Simulation summary

compound; case; method; remark; result
amorphous indium gallium zinc oxide with an atomic ratio of In:Ga:Zn = 2:3:1; "O atom (bonded to 3 In and 1 Ga; 3.30 Å from the defect) at an O vacancy with one H 4.2 Å away (charge -1; as H on metal; the missing O was bonded to 2 In and 2 Ga; the metals nearest to the vacant site are In at 1.6 Å, Zn at 1.8 Å, Ga at 1.9 Å, Ga at 3.1 Å and Ga at 3.6 Å)"; LAK on r²SCAN geometries; "such values missed their lab check; a learned potential made the glass; it may ionize in a larger cell; metals trap two of the electrons, and in HSE06 such forms are almost never as stable as charge +1"; quadrupole coupling C_Q of ¹⁷O -1.74 MHz
amorphous ternary oxide containing gallium and zinc in a mole ratio of 5 to 1; O atom (bonded to 3 Ga at 1.82 to 2.19 Å), defect-free, melt-quenched sample 6; HSE06 on r²SCAN geometries; "such values missed their lab check; a learned potential made the glass"; quadrupole coupling C_Q of ¹⁷O 4.10 MHz
amorphous In-Ga-Zn oxide (In:Ga:Zn = 2:1:2); "O atom (bonded to 1 In, 1 Ga and 2 Zn; 3.72 Å from the defect) at interstitial H (charge +1; as a hydroxyl; nearest metals Zn at 2.3 Å, Ga at 2.5 Å, Zn at 2.5 Å, In at 2.7 Å and Ga at 2.9 Å)"; LAK on r²SCAN geometries; "such values missed their lab check; a learned potential made the glass"; quadrupole coupling C_Q of ¹⁷O 1.15 MHz
amorphous ternary oxide containing indium and gallium in a mole ratio of 3 to 1; O atom (bonded to 4 In at 2.15 to 2.35 Å), defect-free, melt-quenched sample 5; HSE06 on r²SCAN geometries; "such values missed their lab check; a learned potential made the glass"; quadrupole coupling C_Q of ¹⁷O 1.99 MHz
glassy InGaZnO4; "O atom (bonded to 2 Ga and 1 Zn; 3.15 Å from the defect) at interstitial H (charge +1; as a hydroxyl; nearest metals Ga at 2.3 Å, In at 2.5 Å, Zn at 2.5 Å, In at 2.8 Å and In at 3.4 Å)"; HSE06 on r²SCAN geometries; "such values missed their lab check; a learned potential made the glass; includes a lasting rearrangement of the glass"; quadrupole coupling C_Q of ¹⁷O 6.19 MHz
amorphous indium gallium zinc oxide with an atomic ratio of In:Ga:Zn = 1:4:1; "O atom (neighbours Ga at 1.94 Å (which has 5 O), In at 2.13 Å (5 O), Ga at 2.15 Å (5 O), In at 2.18 Å (6 O); 2.41 Å from the defect) at an O vacancy holding one H (charge +1; as H on metal; the missing O was bonded to 1 In, 2 Ga and 1 Zn; nearest metals Ga at 1.8 Å, Zn at 2.1 Å, Ga at 2.3 Å, In at 2.4 Å and Ga at 3.5 Å)"; r²SCAN; "such values missed their lab check; a learned potential made the glass"; "quadrupole coupling C_Q of ¹⁷O -2.54 MHz; field-gradient asymmetry η 0.60"
amorphous ternary oxide containing indium and zinc in a mole ratio of 5 to 1; "O atom (bonded to 3 In; 3.23 Å from the defect) at an O vacancy holding two H (charge 0; as two H on metals; the missing O was bonded to 3 In; nearest metals In at 1.8 Å, In at 2.2 Å, In at 2.3 Å, In at 3.1 Å and In at 3.3 Å)"; HSE06 on r²SCAN geometries; "such values missed their lab check; a learned potential made the glass; includes a lasting rearrangement of the glass"; quadrupole coupling C_Q of ¹⁷O 3.26 MHz
amorphous ternary oxide containing indium and zinc in a mole ratio of 2 to 1; "O atom (bonded to 3 In; 3.92 Å from the defect) at interstitial H (charge +1; as a hydroxyl; nearest metals In at 2.6 Å, In at 2.6 Å, In at 2.9 Å, In at 3.4 Å and In at 3.5 Å)"; LAK on r²SCAN geometries; "such values missed their lab check; a learned potential made the glass"; quadrupole coupling C_Q of ¹⁷O 4.03 MHz
amorphous indium gallium zinc oxide with an atomic ratio of In:Ga:Zn = 5:1:6; "O atom (of a hydroxyl; neighbours Zn at 1.98 Å (which has 4 O), Zn at 2.00 Å (4 O), In at 2.20 Å (5 O); H at 1.007 Å; 1.01 Å from the defect) at interstitial H (charge +1; as a hydroxyl; nearest metals Zn at 2.4 Å, Zn at 2.4 Å, In at 2.6 Å, Ga at 2.7 Å and In at 2.9 Å)"; LAK on r²SCAN geometries; "such values missed their lab check; a learned potential made the glass"; "quadrupole coupling C_Q of ¹⁷O -3.68 MHz; field-gradient asymmetry η 0.60"
amorphous ternary oxide containing indium and gallium in a mole ratio of 2 to 1; "O atom (bonded to 3 In and 1 Ga; 2.97 Å from the defect) at an O vacancy holding one H (charge +1; as H on metal; the missing O was bonded to 2 In and 1 Ga; nearest metals Ga at 1.9 Å, In at 2.1 Å, In at 2.2 Å, In at 3.4 Å and In at 3.6 Å)"; LAK on r²SCAN geometries; "such values missed their lab check; a learned potential made the glass"; quadrupole coupling C_Q of ¹⁷O -2.98 MHz
amorphous ternary oxide containing indium and gallium in a mole ratio of 1 to 1; "O atom (bonded to 4 In; to 2 In and 1 Ga without the defect; 3.09 Å from the defect) at an O vacancy holding one H (charge -1; as H on metal; the missing O was bonded to 1 In and 2 Ga; nearest metals Ga at 2.0 Å, Ga at 2.2 Å, In at 2.3 Å, In at 2.8 Å and In at 3.5 Å)"; LAK on r²SCAN geometries; "such values missed their lab check; a learned potential made the glass; metals trap two of the electrons, and in HSE06 such forms are almost never as stable as charge +1; includes a lasting rearrangement of the glass"; quadrupole coupling C_Q of ¹⁷O -2.69 MHz
amorphous indium gallium zinc oxide with an atomic ratio of In:Ga:Zn = 3:2:1; O atom (bonded to 3 In and 1 Ga at 1.90 to 2.36 Å), defect-free, melt-quenched sample 4; r²SCAN; "such values missed their lab check; a learned potential made the glass"; "quadrupole coupling C_Q of ¹⁷O -1.99 MHz; field-gradient asymmetry η 0.74"
amorphous indium gallium zinc oxide with an atomic ratio of In:Ga:Zn = 3:1:2; "O atom (bonded to 2 Ga and 1 Zn; 3.07 Å from the defect) at an O vacancy holding two H (charge 0; as two H on metals; the missing O was bonded to 2 In, 1 Ga and 1 Zn; nearest metals In at 2.0 Å, In at 2.2 Å, Ga at 2.3 Å, Zn at 2.8 Å and Ga at 3.3 Å)"; r²SCAN; "such values missed their lab check; a learned potential made the glass; includes a lasting rearrangement of the glass"; "quadrupole coupling C_Q of ¹⁷O 5.66 MHz; field-gradient asymmetry η 0.80"
amorphous ternary oxide containing indium and gallium in a mole ratio of 1 to 5; "O atom (bonded to 3 Ga; 2.82 Å from the defect) at an O vacancy holding one H (charge -1; as H on metal; the missing O was bonded to 3 Ga; nearest metals Ga at 1.9 Å, Ga at 2.1 Å, Ga at 2.2 Å, Ga at 3.2 Å and Ga at 3.3 Å)"; LAK on r²SCAN geometries; "such values missed their lab check; a learned potential made the glass; metals trap two of the electrons, and in HSE06 such forms are almost never as stable as charge +1"; quadrupole coupling C_Q of ¹⁷O 4.54 MHz
amorphous In-Ga-Zn oxide (In:Ga:Zn = 3:1:1); "O atom (bonded to 2 In and 1 Ga; to 3 In and 1 Ga without the defect; 1.44 Å from the defect) at interstitial H (charge -1; as a hydroxyl; nearest metals Zn at 2.3 Å, In at 2.5 Å, Zn at 2.5 Å, In at 2.7 Å and In at 3.0 Å)"; HSE06 on r²SCAN geometries; "such values missed their lab check; a learned potential made the glass; metals trap two of the electrons, and in HSE06 such forms are almost never as stable as charge +1"; quadrupole coupling C_Q of ¹⁷O 2.77 MHz
amorphous Ga-Zn oxide (Ga:Zn = 1:5); "O atom (bonded to 4 Zn; 3.09 Å from the defect) at interstitial H (charge -1; as H on metal; nearest metals Zn at 1.6 Å, Ga at 2.6 Å, Zn at 2.7 Å, Zn at 3.0 Å and Ga at 3.0 Å)"; r²SCAN; "such values missed their lab check; a learned potential made the glass; usually not the lowest form at this charge; includes a lasting rearrangement of the glass; the sign means little, as η is near 1"; "quadrupole coupling C_Q of ¹⁷O 1.30 MHz; field-gradient asymmetry η 0.90"